Calculated properties

At the r2SCAN level, the (210) surface of B20 MnSi in P213 shows a surface energy γ of 1.85 J/m^2.
At the PBEsol level, the (121) surface of Sc2Nb3Mn9Al in Imma shows a surface energy γ of 2.87 J/m^2.
At the r2SCAN level, the (011) surface of FeInO3 in Pnma shows a surface energy γ of 1.34 J/m^2.
At the r2SCAN level, the (20-21) surface of LaMn2N2 in P-3m1 shows a surface energy γ of 1.34 J/m^2.
According to r2SCAN+rVV10, a RbBC7(0001) slab in P-6m2, no. 187 (remark: may be polar) has a surface energy γ of 0.60 J/m^2.
At the r2SCAN+rVV10 level, a SrI2(111) slab in Pbca, no. 61 shows a surface energy γ of 0.31 J/m^2.
According to r2SCAN, a Mg8CuAs6(11-21) slab in P31m, no. 157 has a surface energy γ of 0.55 J/m^2.
According to r2SCAN, a LuInF6(210) slab in Fm-3m, no. 225 has a surface energy γ of 0.82 J/m^2.
At the r2SCAN+U level, a ZnMn4O5(210) slab in I-4, no. 82 shows a surface energy γ of 1.13 J/m^2.
At the PBEsol level, a BaTaO3(210) slab in Pm-3m, no. 221 shows a surface energy γ of 1.40 J/m^2.
According to r2SCAN+rVV10, a Ca2ZrS4(010) slab in Cmmm, no. 65 has a surface energy γ of 0.63 J/m^2.
At the r2SCAN level, a NbFe2C2(001) slab in P-3m1, no. 164 shows a surface energy γ of 1.70 J/m^2.
At the r2SCAN level, a Li6Nb4Mn5H30(101) slab in Imm2, no. 44 shows a surface energy γ of 0.71 J/m^2.
According to r2SCAN, the (101) surface of ZrWN2 in Pnma has a surface energy γ of 2.09 J/m^2.
According to r2SCAN, the (311) surface of BaSrRe2O6 in Fm-3m (remark: may be polar) has a surface energy γ of 1.41 J/m^2.
According to r2SCAN, an Y2Fe3Ru(0001) slab in R-3m, no. 166 has a surface energy γ of 1.74 J/m^2.
At the r2SCAN+U level, an Y3Fe5O12(100) slab in Ia-3d, no. 230 (remark: may be polar) shows a surface energy γ of 1.77 J/m^2.
At the r2SCAN+rVV10 level, a (010)-oriented surface of K2CdO(O2) in Cc, no. 9 shows a surface energy γ of 0.45 J/m^2.
According to r2SCAN+rVV10, a PrB2O4Cl(12-1) slab in P2_1, no. 4 (remark: perhaps lowered by a distortion) has a surface energy γ of 1.19 J/m^2.
At the r2SCAN level, a La2Be2GeSi(10-10) slab in P-6m2, no. 187 shows a surface energy γ of 1.24 J/m^2.
According to r2SCAN, the (01-12) surface of alpha-AlF3 in R-3c has a surface energy γ of 1.06 J/m^2.
At the r2SCAN level, a Ta6C5(131) slab in C2/m, no. 12 shows a surface energy γ of 1.95 J/m^2.
According to r2SCAN+D4, a S(041) slab in C2/c, no. 15 (remark: perhaps lowered by a distortion) has a surface energy γ of 0.04 J/m^2.
At the r2SCAN level, a La2MgSiO6(02-21) slab in R-3, no. 148 shows a surface energy γ of 1.46 J/m^2.
According to r2SCAN+rVV10, a CoBr2(210) slab in Pnma, no. 62 has a surface energy γ of 0.34 J/m^2.
According to r2SCAN, a MnWN2(0001) slab in P6_3/mmc, no. 194 (remark: perhaps lowered by a distortion) has a surface energy γ of 2.45 J/m^2.
At the r2SCAN+rVV10 level, a CrNb3Se8(0001) slab in P-3m1, no. 164 shows a surface energy γ of 0.19 J/m^2.
At the r2SCAN level, the (001) surface of MgB12H9 in C2 (remark: may be polar) shows a surface energy γ of 0.57 J/m^2.
According to r2SCAN, the (001) surface of Rb2LaF5 in Pnma has a surface energy γ of 0.35 J/m^2.
According to r2SCAN, an AuI(100) slab in P4_2/ncm, no. 138 has a surface energy γ of 0.13 J/m^2.
According to r2SCAN, the (2-1-11) surface of Zr3O in P-31m has a surface energy γ of 1.69 J/m^2.
At the r2SCAN level, a Rb3Mg4Ga4NOF24(11-2) slab in Cm, no. 8 (remark: perhaps lowered by a distortion) shows a surface energy γ of 0.50 J/m^2.